{"formula": "trigonal LiAgF6", "sg": "P-31c, trigonal", "xc": "r²SCAN+rVV10", "theoretical band gap [eV]": 2.02}